DFT results

Crystal & Space group & System & Functional & Remark & Result \\
\hline
CoSn2 & I4/mcm & Bi substituting for Co, 1 in 8 & GGA-PBEsol & - & electronic density of states near the Fermi level (within about 0.4 eV) 0.630 states/eV per atom \\
TiNbZn₄ & #216 & neutral B in an interstitial position, 24-atom simulation cell & HSE & - & electronic density of states near the Fermi level (within about 0.4 eV) 0.534 states/eV per atom \\
Cu₂SiSe₃ & #44 & neutral Se vacancy defect (next to 3 Cu and 1 Si), 30-atom simulation cell & r2SCAN+SOC & - & electronic density of states near the Fermi level (within about 0.4 eV) 0.114 states/eV per atom \\
Mo6AgSe8 & R-3 & - & HSE & - & electronic density of states near the Fermi level (within about 0.4 eV) 0.414 states/eV per atom \\
Ti₄In₉Hg & #6 & middle impurity pair & r2SCAN+SOC & doubtful: the average over energy may be far from the value at the Fermi level itself, and can even change the other way & electronic density of states near the Fermi level (within about 0.4 eV) 0.675 states/eV per atom \\
Sc₃Pt₄In & #166 & neutral Sc vacancy defect (14-fold site), 32-atom simulation cell & GGA-PBEsol & - & electronic density of states near the Fermi level (within about 0.4 eV) 0.508 states/eV per atom \\
Ca₃Pt₄Ga₄ & #121 & Al replacing Ga, 1-in-12 replacement & r2SCAN+SOC & - & electronic density of states near the Fermi level (within about 0.4 eV) 0.318 states/eV per atom \\
BaCa₂Mg₉ & #12 & - & r²SCAN & - & electronic density of states near the Fermi level (within about 0.4 eV) 0.588 states/eV per atom \\
InAlPSb & P3m1 & neutral Al-on-Sb antisite, 36-atom cell & r²SCAN & - & electronic density of states near the Fermi level (within about 0.4 eV) 0.118 states/eV per atom \\
Co₂NiAgAl₄ & #65 & - & HSE03 & - & electronic density of states near the Fermi level (within about 0.4 eV) 0.329 states/eV per atom \\
TaNb8 & I4/mmm & neutral N interstitial, 27-atom cell & HSE12 & doubtful & electronic density of states near the Fermi level (within about 0.4 eV) 0.898 states/eV per atom \\
Ca5Y3S8 & R-3m & - & DFT-LDA & - & electronic density of states near the Fermi level (within about 0.4 eV) 0.275 states/eV per atom \\
Zr₄AlGe₇ & #5 & - & DFT-LDA & - & electronic density of states near the Fermi level (within about 0.4 eV) 0.238 states/eV per atom \\
Y₈C₃NS₄ & #166 & - & r2SCAN+rVV10+SOC & - & electronic density of states near the Fermi level (within about 0.4 eV) 0.143 states/eV per atom \\
Sn₅Te₆ & #12 & - & WC & - & electronic density of states near the Fermi level (within about 0.4 eV) 0.507 states/eV per atom \\
Li₂Tl & #63 & Cd replacing Tl, 1-in-12 replacement & MS-PBEl & - & electronic density of states near the Fermi level (within about 0.4 eV) 0.289 states/eV per atom \\
La₂Cu₃AuAs₄ & #21 & - & GGA-PBEsol & - & electronic density of states near the Fermi level (within about 0.4 eV) 0.242 states/eV per atom \\
RuIr₂NiAl₄ & #99 & neutral Ir vacancy defect (8-fold site), 32-atom simulation cell & GGA-PBEsol & - & electronic density of states near the Fermi level (within about 0.4 eV) 0.318 states/eV per atom \\
HfPt₉Zn₂ & #123 & neutral Pt vacancy defect (site 4 of 4), 24-atom simulation cell & r²SCAN & - & electronic density of states near the Fermi level (within about 0.4 eV) 0.653 states/eV per atom \\
SnSTe & Imma & neutral Te vacancy, 36-atom cell & r2SCAN+rVV10 & - & electronic density of states near the Fermi level (within about 0.4 eV) 0.224 states/eV per atom \\
bcc chromium & - & substitutional Co, x_Co = 3.12% & SCAN+rVV10 & doubtful & electronic density of states near the Fermi level (within about 0.4 eV) 0.310 states/eV per atom; spin polarization around the Fermi energy 31.80 %; cell spin magnetic moment 3.185 Bohr magnetons; highest spin moment of any atom 2.012 Bohr magnetons \\
CrB-type manganese monoboride & - & Be replacing Mn, 1-in-12 replacement & r2SCAN+rVV10 & - & electronic density of states near the Fermi level (within about 0.4 eV) 0.358 states/eV per atom; spin polarization around the Fermi energy 0.74 %; cell spin magnetic moment 22.35 Bohr magnetons; highest spin moment of any atom 2.272 Bohr magnetons \\
Hf2Zr2Ni3As8 & P-4m2 & - & GGA-PBEsol & - & electronic density of states near the Fermi level (within about 0.4 eV) 0.423 states/eV per atom; polycrystalline shear modulus in the Voigt-Reuss-Hill approximation 66.52 GPa; Young's modulus E in the Hill approximation 172.3 GPa; C11 216.9 GPa; C12 102.2 GPa; C13 107.6 GPa \\
Zr₅Ru & #12 & Ti replacing Zr (13-fold site), 1-in-30 replacement & HSE & - & electronic density of states near the Fermi level (within about 0.4 eV) 0.842 states/eV per atom \\